DFT results

- Ag$_{8}$PdGa$_{7}$O$_{16}$ [C2/m]: HSE formation energy from the elements -1.15 eV atom⁻¹
- YPdGa$_{2}$ [Cmcm]: r2SCAN+rVV10 formation energy from the elements -0.87 eV atom⁻¹
- HfCuGe [I4/mmm]: GGA-PBEsol formation energy from the elements -0.57 eV atom⁻¹
- Th$_{2}$Au$_{2}$Hg [P4/mbm]: r²SCAN formation energy from the elements -0.64 eV atom⁻¹
- Ti2WPd [P4/mmm]: r²SCAN formation energy from the elements -0.35 eV atom⁻¹
- Co$_{12}$Si$_{18}$H [Amm2], no spin: r²SCAN formation energy from the elements -0.26 eV atom⁻¹
- Sr$_{2}$GaTaO$_{6}$ [I4/m]: r²SCAN formation energy from the elements -3.05 eV atom⁻¹
- ZnTa2O6 [Imm2]: HSE formation energy from the elements -2.60 eV atom⁻¹
- triclinic silver manganese fluoride AgMnF6 [P-1]: r2SCAN+U formation energy from the elements -2.08 eV atom⁻¹
- Nb$_{3}$W$_{5}$ [R3m]: r²SCAN formation energy from the elements -0.06 eV atom⁻¹
- spinel CuTi$_{2}$S$_{4}$: GGA-PBEsol formation energy from the elements -1.23 eV atom⁻¹
- CsNi$_{2}$In$_{9}$ [P6/mmm]: r2SCAN+rVV10 formation energy from the elements -0.21 eV atom⁻¹